DFT results

We ran DFT-HSE06 on Ca2Rh6GaSnGe2 (space group P-6m2) and found that its calculated band gap is 0.0 eV. We ran r²SCAN+SOC on K3NaN4Br2 (space group Cm) and found that its average DOS within approximately ±0.2 eV of the Fermi level is 0.549 states/eV per atom.